DFT results

According to r²SCAN, Sc4Pd2NiZn (R-3m) has an average volume per atom of 17.5 Å3/atom. According to PBEsol, a (11-20)-oriented LaOH surface (R-3m) (10.0 Å thick film) has a calculated E_gap of 2.55 eV. At the BEEF-vdW level, nickel on the cobalt site (NiCo) in Y2CoAg (P4/mmm) (substitution level 1/8) (remark: doubtful: it includes the strain energy of another functional's geometry) shows a substitutional energy of -0.30 eV. At the PBEsol level, a (11-20)-oriented Ru2BiO6 surface (P-31m) (5.2 Å thick film) shows a WF of 5.37 eV. According to BLYP, K3OBr (P4/mbm) has a calculated E_gap of 0.96 eV. According to r²SCAN, zirconium on the strontium site (ZrSr) (9-fold site) in n = 3 Ruddlesden–Popper Sr4Ti3O10 (12.5% Zr substitution) has a lattice parameter along the a axis of 3.907 Å, a cell length c of 28.09 Å, an average distance from the impurity site to the 9 nearest atoms of 2.461 Å and a volume change per atom of -0.050 %. According to MS-B86bl, platinum on the palladium site (Pt(Pd)) in VPd12 (Im-3) (4.17% Pt substitution) has a density of states N(E) averaged over approximately E_F ± 0.4 eV of 1.213 states/eV per atom. According to SG4, a neutral In vacancy (next to 6 Ag and 6 In) in Au3Ag7In2 (P3m1) (48-atom cell) has a density of states N(E) averaged over approximately E_F ± 0.4 eV of 0.304 states/eV per atom. At the HSE06 level, a neutral vacant rhodium site (Va(Rh)) in V6RhGa (Pm-3) (32-atom supercell) shows a density of states N(E) averaged over approximately E_F ± 0.4 eV of 0.806 states/eV per atom. At the MS0 level, Mg2Cd4Se5Te (Cm) (remark: doubtful: it includes the strain energy of another functional's geometry) shows a heat of formation of -0.81 eV/atom. At the r2SCAN-L level, gold on the silicon site (AuSi) in A15 Nb3Si (Pm-3n) (substitution level 1/8) (remark: doubtful: it includes the strain energy of another functional's geometry) shows a substitutional energy of 1.06 eV. According to HSE06, a (110)-oriented HfPtNiIn surface (F-43m) (11.3 Å thick film) has a density of states N(E) averaged over approximately E_F ± 0.2 eV of 0.388 states/eV per atom. According to r²SCAN, a neutral indium antisite on the calcium site (InCa) in CaIn2Bi (P4/mmm) (32-atom supercell) has an avg. 1NN radial relaxation around the defect (+ outward, − inward) of -0.031 Å and a maximum host-atom displacement Δr_max of 0.044 Å. According to HSE06, a (100) thin film of Pd7In (about 8 Å thick, with cadmium in place of the outermost indium) has a density of states N(E) averaged over approximately E_F ± 0.2 eV of 0.719 states/eV per atom. According to LDA, Hf3Co4Si4 (Immm) has a density of states N(E) averaged over approximately E_F ± 0.4 eV of 0.652 states/eV per atom. At the HSE06 level, Lu5Ge3O (P63/mcm) shows a density of states N(E) averaged over approximately E_F ± 0.4 eV of 0.276 states/eV per atom. According to TM, a neutral Al vacancy in Cu4Al3 (R-3) (28-atom cell, Cu-rich) (remark: doubtful: it includes the strain energy of another functional's geometry) has a ΔE_f of 0.53 eV. According to HSE06, Pd8Cd3Ga (P1) has a calculated E_gap of 0.00 eV. At the vdW-DF3-opt1 level, a (100)-oriented CuBiS2 surface (Fdd2) (7.6 Å thick film) shows a valence band maximum below the vacuum level of 4.41 eV. At the r2SCAN+rVV10 level, gold on the rhodium site (AuRh) (14-fold site) in Sc3RhPt3 (R-3) (substitution level 1/4) shows a density of states N(E) averaged over approximately E_F ± 0.4 eV of 0.476 states/eV per atom. According to PET-OMat-S (machine-learned potential), tungsten on the vanadium site (W(V)) in Ta2VFe3 (R-3m) (substitution level 1/4) has a substitutional energy of 0.70 eV. At the vdW-DF3-opt2 level, a neutral vacant hafnium site (VHf) in TlHfS2F (P21/m) (30 atoms per supercell, pure elements as reference) (remark: doubtful: it includes the strain energy of another functional's geometry) shows a ΔE_f of 9.64 eV. At the PET-OMat-S (machine-learned potential) level, tin on the tellurium site (SnTe) in stannite Cu2HgSiTe4 (I-42m) (substitution level 1/16) shows a substitutional energy of 1.09 eV. According to HSE06, a (010)-oriented Co2AgCu2Al5 surface (Cm) (4.0 Å thick film) has a WF of 4.34 eV. According to HSE06, a (110)-oriented CaIrO3-type NaCoF3 surface (8.5 Å thick film) (remark: doubtful: two programs disagree under PBEsol) has a calculated E_gap of 4.56 eV. According to PET-OMat-S (machine-learned potential), Y3Mn4Sn4 (Immm) has a Debye temperature from elastic constants of 267.1 K. At the PBEsol level, the (001) surface of cesium fluoroborate (CsBF4) (Pnma) (11.5 Å thick film) shows an EA of 0.97 eV. According to r²SCAN, tin on the silicon site (SnSi) in Mn2Ni3Si (P63/mmc) (substitution level 1/6) has a substitutional energy of 1.81 eV. According to HSE06, tantalum on the aluminum site (TaAl) (4-fold site) in brownmillerite C2A (substitution level 1/8) (remark: doubtful) has a calculated largest energy gap near the Fermi level of 2.627 eV. According to r²SCAN, the (010) surface of TiVO4 (P21/m) (3.7 Å film) has an EA of 4.76 eV. According to r2SCAN+SOC, antimony on the niobium site (SbNb) (next to 4 C and 2 N) in Ti3NbC2N2 (Pm) (substitution level 1/4) has a density of states N(E) averaged over approximately E_F ± 0.4 eV of 0.359 states/eV per atom. At the DD-RSH-CAM level, aluminum on the germanium site (AlGe) (site 1 of 2) in LaGe2TaO8 (I-4) (substitution level 1/4) shows a calculated largest energy gap near the Fermi level of 3.792 eV, a calculated HOMO-LUMO energy gap ΔE_HL of 0.923 eV, a total spin moment m_s of the cell of 1 μB and a largest local magnetic moment (spin contribution) of 0.377 μB.